With PW91, we obtain for orthorhombic ordered Sn₀.₅Si₀.₅O₂ (Cmmm) a conduction-band effective mass of 0.26 m_e.
With r²SCAN, we obtain for Zn7S6Se (Imm2) (-0.5% biaxial strain in the (001) plane) a conduction-band effective mass of 0.18 m_e.
With WC, we obtain for 18R-ZnS (R3m) (-0.5% uniaxial strain parallel to [0001]) a conduction-band effective mass of 0.17 m_e. In experiments on unstrained ZnS (phase not stated), the electron mass is 0.28 m_e (300 K).
With r²SCAN, we obtain for tetragonal Zr₂N₂O (I4/mmm) (remark: doubtful) a conduction-band effective mass of 0.37 m_e.
Calculations on Ta2O5 (Cmmm) (+3% uniaxial strain along [100]) with GGA-PBE (remark: doubtful) yield a conduction-band effective mass of 0.41 m_e.
With r²SCAN, we obtain for cubic ordered Mg₀.₇₅Cd₀.₂₅O (Pm3̄m) (keeping the Mg₃NiO₄ lattice) a conduction-band effective mass of 0.33 m_e.
With GGA-PBEsol, we obtain for GeC (P3m1) (-4.5% biaxial strain in the (0001) plane) a conduction-band effective mass of 0.69 m_e.
Calculations on β-Si₃N₄ (biaxially strained by -0.75% in the (101̄0) plane) with GGA-PBEsol yield a conduction-band effective mass of 0.50 m_e. As measured, Si3N4 (amorphous) has an electron mass of 0.5 m_e (film, approximate value).
With r²SCAN, we obtain for tetragonal Y₂ScAlO₆ (I4/m) a conduction-band effective mass of 0.80 m_e.
With GGA-PBEsol, we obtain for tetragonal BaAl₂HfO₆ (P4/mmm) a conduction-band effective mass of 0.53 m_e.
With DFT-LDA, we obtain for GaAl7P8 (Pm) a conduction-band effective mass of 0.32 m_e.
Calculations on monoclinic GeSi₂O₆ (C2) (+1.5% (100) biaxial strain, out-of-plane dimension fixed) with AM05 yield a conduction-band effective mass of 0.56 m_e.